| Compound | Method | 200 °C forward rate constant, log10(k/s⁻¹) | 300 °C forward rate constant, log10(k/s⁻¹) | 400 °C forward rate constant, log10(k/s⁻¹) | log₁₀(k_−1/s⁻¹), reverse step, per site with θ = 1 for each reacting adsorbate, T = 300 °C | log10 of the reaction probability per gas-surface collision at 300 °C |
|---|---|---|---|---|---|---|
| reaction Mo((CH3)3CN)2(N(CH3)2)2* → Mo((CH3)3CN)(N(CH3)2)2* + (CH3)3CN* on Mo(111) | harmonic transition-state theory on RPBE//rev-vdW-DF2 | 12.3 | 12.4 | 12.5 | -12.4 | -8.6 |